Simulation summary

Compound	Symmetry	Case	Method	Specific surface energy [J/m2]	experimental value
AuGa2	Fm-3m	(110) surface, 11.0 Å film	PET-OMat-S (machine-learned potential)	0.65	-
CdMgSSe	R3m	(112̄0) surface plane, film 8.3 angstroms in thickness	MACE-MPA-0 (machine-learned potential)	0.38	-
B20 cobalt monogermanide	-	(001) surface plane, film 4.6 angstroms in thickness	PET-OMat-S (machine-learned potential)	1.24	-
W	Im-3m	(110) surface, 6.7 Å film	PET-OMat-S (machine-learned potential)	3.18	W (Im-3m): mean surface energy 2.9 J/m² (crystal-vapour)